DFT results

decomposition of surface-bound MoOCl4 to surface-bound MoOCl3 and chlorine adatom on Mo(110) by r2SCAN+rVV10//rev-vdW-DF2 (remark: the same calculation in rev-vdW-DF2 missed its lab check; the saddle has no imaginary mode on a rigid slab; it probably has a faster way to split; the saddle is mainly another motion than the bond's breaking) => ETS − EIS, with the adsorbed reactant as initial state 0.00 eV, apparent activation energy relative to the gas-phase reactant -6.80 eV
reaction Ir(acac)(CO)2* → Ir(CH3C(O)CC(CH3)O)(CO)2* + H* on Ir(111) precovered with 5.6 CO per nm², 1.61 nm² cell, acac: acetylacetonate by RPBE//rev-vdW-DF2 (remark: the reactant is unbound in this method, so this means little) => ETS − EIS, with the adsorbed reactant as initial state 2.19 eV
reaction AlH(N(CH3)2)* → Al(N(CH3)2)* + H* on Al-terminated RuAl(100) by RPBE//rev-vdW-DF2 => ETS − EIS, with the adsorbed reactant as initial state 0.96 eV
decomposition of surface-bound CH3CHCH2 to surface-bound CH2CHCH2 and hydrogen adatom on Rh(111) by r2SCAN+rVV10//rev-vdW-DF2 (remark: the same calculation in rev-vdW-DF2 missed its lab check; the slab's lower magnetic state isn't used) => ETS − EIS, with the adsorbed reactant as initial state 0.33 eV, apparent activation energy relative to the gas-phase reactant -1.21 eV
surface reaction NH3(ads) → NH2(ads) + H(ads) on Cp-covered Ru(0001) (1.3 Cp nm⁻²), slab area 1.59 × 10⁻¹⁴ cm² per cell by r2SCAN+rVV10//rev-vdW-DF2 (remark: the same calculation in rev-vdW-DF2 missed its lab check on clean surfaces' barriers) => ETS − EIS, with the adsorbed reactant as initial state 1.24 eV, ETS − E(separately adsorbed products) 1.57 eV
loss of one I atom from adsorbed MoO2I2 to the surface, forming MoO2I* and I*, on Si-terminated MoSi2(112) in the tetragonal phase by RPBE//rev-vdW-DF2 (remark: the surface itself rearranges; the barrier may be too low, as DFT didn't follow the whole path; the top lies below the separated reactants or products) => ETS − EIS, with the adsorbed reactant as initial state -0.02 eV
the reaction NCH2CHN* → NCHCHN* + H* on Al/Ni-terminated NiAl(110) by RPBE//rev-vdW-DF2 => ETS − EIS, with the adsorbed reactant as initial state 1.02 eV
reaction Al(C2H5)2(Cp)* → Al(C2H5)(Cp)* + C2H5* on Al-terminated Al3Ti(110) by optB88-vdW//rev-vdW-DF2 (remark: the same calculation in rev-vdW-DF2 missed its lab check; the barrier may be far too high, as the path may not begin at the reactant's lowest pose; the saddle is mainly another motion than the bond's breaking) => ETS − EIS, with the adsorbed reactant as initial state 0.53 eV, apparent activation energy relative to the gas-phase reactant -0.59 eV
reaction Al(CH3CH(CH2)CH3)(N(CH3)2)* → Al(N(CH3)2)* + CH3CH(CH2)CH3* on Al/Sc-terminated Al3Sc(111) by r2SCAN+rVV10//rev-vdW-DF2 (remark: the same calculation in rev-vdW-DF2 missed its lab check; the barrier may be too low, as DFT didn't follow the whole path) => ETS − EIS, with the adsorbed reactant as initial state 1.50 eV
cleavage of SiFCH3* into CH3* and SiF* on PtSi(011) terminated by Si (axis convention b < a < c) by r2SCAN+rVV10//rev-vdW-DF2 (remark: the same calculation in rev-vdW-DF2 missed its lab check) => ETS − EIS, with the adsorbed reactant as initial state 1.08 eV
Cl transfer to the surface (SiH2Cl2* → SiH2Cl* + Cl*) on the Si-terminated NbSi2(10-12) slab with a preadsorbed I layer of 5.2 atoms nm⁻², slab area 1.53 × 10⁻¹⁴ cm² per cell by r2SCAN+rVV10//rev-vdW-DF2 (remark: the same calculation in rev-vdW-DF2 missed its lab check on clean surfaces' barriers; the surface itself rearranges) => ETS − EIS, with the adsorbed reactant as initial state 1.25 eV, ETS − E(separately adsorbed products) 1.84 eV, apparent activation energy relative to the gas-phase reactant 0.73 eV
cleavage of the Al–N(CH3)2 bond in adsorbed Al(N(CH3)2)F2, yielding AlF2* + N(CH3)2*, on Al/Co-terminated CoAl(110) by r2SCAN+rVV10//rev-vdW-DF2 (remark: the same calculation in rev-vdW-DF2 missed its lab check; the slab's lower magnetic state isn't used) => ETS − EIS, with the adsorbed reactant as initial state 0.54 eV, apparent activation energy relative to the gas-phase reactant -1.88 eV